GaSbTa6 (Pm-3)
functional: DFT (r2SCAN)
mean Bader charge on tantalum atoms: 0.31 e
mean Bader charge on gallium atoms: -0.73 e
mean Bader charge on antimony atoms: -1.14 e

Al2Sr3Zn4 (C2/m)
functional: DFT (r2SCAN)
mean Bader charge on strontium atoms: 1.32 e
mean Bader charge on zinc atoms: -1.01 e
mean Bader charge on aluminum atoms: 0.03 e

C12H6N4 (P21/c)
functional: r2SCAN+rVV10
mean Bader charge on carbon atoms: 0.36 e
mean Bader charge on hydrogen atoms: 0.12 e
mean Bader charge on nitrogen atoms: -1.26 e

Ga3Ir4Mg (P4/mmm)
functional: DFT (r2SCAN)
mean Bader charge on magnesium atoms: 1.64 e
mean Bader charge on iridium atoms: -1.05 e
mean Bader charge on gallium atoms: 0.86 e